Simulation summary

With r2SCAN+rVV10, we obtain for wurtzite Zn0.67Mg0.33O(0001) sandwiched between short-circuited Zr(0001) electrodes (film thickness 8 cation layers, ordered zigzag chains of the minor cation, hcp Zr constrained to the film's in-plane lattice, one domain) (remark: this method missed its lab check; an interface reacted; carriers spilled into the film in r2SCAN+rVV10, so barriers and fields reflect a pinned band edge, not the interface; includes any change in the interface's bonding) a ferroelectric modulation of the electron barrier height (polarisation away from minus towards the electrode) of -0.95 eV and an eff. screening length of -0.048 Å. Calculations on one Se atom on free-standing monolayer h-BN with a six-atom hole (one ring) whose 6 rim atoms each carry one H (where it lands) with r2SCAN+rVV10 yield a distance from the midplane of the sheet of 2.09 Å, a QTAIM charge of Se of -0.21 e, a magnetic moment in the PAW sphere of Se of 0.00 μ_B, a distance from the guest Se to the nearest N atom in the sheet of 2.01 Å, a maximum atomic displacement Δr_max within the membrane of 0.23 Å and a net spin magnetic moment μs of 0.00 μ_B.